Calculated properties

LiSbF4 (space group R-3m) was studied in DFT-PBE (remark: without LO-TO splitting), where its highest-frequency Γ mode without LO–TO splitting equals 438 cm⁻¹.